First-principles data

DFT (PBE) predicts that CoAg2Al (P3m1, no. 156) (magnetic ordering: ferromagnetic) has a net spin moment of 0.29 μB/atom.
PET-MAD-S 1.6 (machine-learned potential) predicts that NbMo2N3 (P63/mmc, no. 194) (remark: without LO-TO splitting) has a highest phonon wavenumber at q = 0 (without LO–TO splitting) of 541 1/cm.
DFT (r2SCAN) gives cubic perovskite lanthanum titanium trioxide a DOS near EF (about ±0.2 eV) of 0.407 states/eV per atom.
SevenNet-l3i5 (machine-learned potential) gives CaSrCrBiSe6 (F-43m, no. 216) a lowest zone-centre optic mode frequency (negative when imaginary) of -137.8 1/cm.
DFT (PBEsol) predicts that VTiTaC3 (I4mm, no. 107) (biaxial ε∥ = +0.8%, (001) plane) has a DOS near EF (about ±0.2 eV) of 0.438 states/eV per atom, an E_strain of 2.879 meV/atom and an avg. in-plane stress (+ = tension) of 5.726 GPa.
PBE+D3(BJ) gives VSSe (P3m1, no. 156) an E_form of -0.84 eV/atom.
DFT (PBE) predicts that ScAlN2 (P4/mmm, no. 123) (biaxial ε∥ = +1.6%, (110) plane) has a volume of 10.4 Å³/atom.
rVV10 gives WMoSe2Te2 (P-6m2, no. 187) an incompressibility of 46 GPa.
DFT (PBE) gives vacancy-ordered double perovskite caesium hafnium chloride a lowest zone-centre optic mode frequency (negative when imaginary) of 36.49 1/cm.
RPBE predicts that Be2ZnCd3SSe5 (P3m1, no. 156) has a theoretical E_gap of 0.81 eV.
DFT (PBE) predicts that GeSi2O6 (C222) has an electron band mass of 0.55 m0.
Stillinger-Weber (force field) gives Zn5S2SeTe2 (I-4m2, no. 119) a volume of 24.0 Å³/atom.
PBEsol+D3(BJ) predicts that InGaSe2 (P3m1) (+1.5% uniaxial strain along [11-20]) (remark: doubtful: the gap is so narrow that the bands may be inverted) has an electron band mass of 0.05 m0.
DFT (PBEsol) gives CSiO4 (F222, no. 22) a lowest zone-centre optic mode frequency (negative when imaginary) of -153.3 1/cm.
DFT (PBEsol) gives lead zirconate titanate 50/50 (P4/mmm, no. 123) an E_form of -2.41 eV/atom.
HSE06@PBE gives KLiTa2O6 (R32) (at 3 GPa) a theoretical E_gap of 4.45 eV.
r2SCAN+rVV10 predicts that TlNaO (P4/nmm, no. 129) has a DOS near EF (about ±0.2 eV) of 0.304 states/eV per atom.
DFT (LDA) predicts that half-Heusler ScNiSb has a Poisson's ratio from the Hill-averaged bulk and shear moduli of 0.244, a polycrystalline longitudinal elastic wave velocity vl of 5.686 km s⁻¹, a polycrystalline shear wave velocity of 3.309 km s⁻¹ and a Debye temperature (elastic) of 418.4 K.
DFT (PBE) gives ZrTiN2 (P4/mmm, no. 123) (uniaxially strained by +1.5% along [001]) a volume of 11.1 Å³/atom.
MACE-MPA-0 (machine-learned potential) gives Mo2CoS4 (C2/m, no. 12) (+1.5% biaxial strain parallel to (001), zero out-of-plane strain) an E_strain of 5.028 meV/atom and an avg. in-plane stress (+ = tension) of 3.331 GPa.
GW (G₀W₀@PBE) gives Pb2TiSnO6 (Pmm2) (on the lattice of Ba2TiSnO6) a theoretical E_gap of 3.14 eV.
DFT (r2SCAN) gives Pt (Fm-3m) a DOS near EF (about ±0.2 eV) of 1.736 states/eV per atom, an average Fermi velocity of 4.315 10⁵ m/s, a Voigt–Reuss–Hill shear modulus of 54.96 GPa, a Young's modulus (Voigt–Reuss–Hill average) of 154.5 GPa, an elastic tensor component C11 of 332.0 GPa and an elastic tensor component C12 of 242.7 GPa. Experimentally, it has a shear modulus of 61 GPa (fcc), a Young's modulus of 171 GPa (face-centered cubic), a C11 of 346.7 GPa (single crystal, 300 K) and a C12 of 250.7 GPa (fcc, 298 K).
HSE06@PBE predicts that Ge2SeTe (R-3m, no. 166) has a theoretical E_gap of 0.45 eV.
WC predicts that BaLiAgGeSe4 (I-4) (+3% uniaxial strain along [001]) has a volume of 26.2 Å³/atom.